Simulation summary

Within DFT (PBEsol), AgInSeTe (space group R3m) is found to have a formation enthalpy of -0.22 eV per atom.
orthorhombic Ge$_3$Ni$_2$PtSi$_3$ (space group Amm2) (at 4 GPa) was studied in DFT-LDA (remark: doubtful), where its electronic DOS in a window of about ±0.2 eV centered on the Fermi energy equals 0.384 states/eV per atom.
Within vdW-DF-cx, tetragonal calcium ruthenium iron oxide Ca$_3$RuFe$_2$O$_9$ (space group P4/mmm) is found to have an electronic DOS in a window of about ±0.4 eV centered on the Fermi energy of 0.402 states/eV per atom, a spin polarization near E$_F$ of -18.14 % and a largest on-site spin moment of 2.728 Bohr magnetons.
Within HSE06+D3(BJ), CN6O (space group Pnma) (at 4 GPa) is found to have an energy at which optical absorption first reaches 10 per micrometre of 4.733 eV, a reflectivity R(λ = 589 nm) of 11.31 %, a refractive index at a wavelength of 589 nm of 2.013, an extinction coefficient k at 589 nm of 0.000, a refractive index at a wavelength of 193 nm of 1.318 and an extinction coefficient k at 193 nm of 0.594.
orthorhombic intermetallic Co$_5$CuIn$_6$ (space group Cmmm) was studied in BLYP, where its electronic DOS in a window of about ±0.4 eV centered on the Fermi energy equals 0.708 states/eV per atom, its spin polarization near E$_F$ equals -14.69 % and its largest on-site spin moment equals 0.633 Bohr magnetons.
In the lab, unstrained ZnSiP2 (chalcopyrite, I-42d) shows a smallest direct gap of 2.96 eV (298 K, at Gamma). Within revPBE0, chalcopyrite-type zinc silicon phosphide (-0.8% biaxial strain in the (110) plane) is found to have a calculated E$_g$ (direct) of 2.632 eV.
orthorhombic HgPb$_3$Se$_2$Te$_2$ (space group Amm2) was studied in mBJ, where its optical transition energy (median) equals 2.847 eV.
Within DFT (PBEsol), tetragonal intermetallic RhCo$_4$Ga$_5$ (space group P4/mmm) (+1% uniaxial strain along [001]) is found to have a magnetic moment of 0.05 μB per atom.